| compound | space group | theory | bulk modulus B [GPa] |
|---|---|---|---|
| cubic BaRhAs | P2₁3 | r²SCAN+rVV10 | 80 |
| monoclinic Sc₄CNS₂ | P2/m | r²SCAN+rVV10 | 143 |
| rhombohedral LiMnF₆ | R-3 | r²SCAN+rVV10 | 30 |
| rhombohedral Sr₃Ga₂O₆ | R-3c | r2SCAN | 98 |
| rhombohedral Sc₃IrO₆ | R-3 | r2SCAN | 197 |
| tetragonal Sc₁₁Ge₁₀ | I4/mmm | r2SCAN | 92 |
| orthorhombic SbAsTe₃ | Pnma | r²SCAN+D4 | 24 |
| hexagonal Hf₂AgN | P6₃/mmc | r2SCAN | 156 |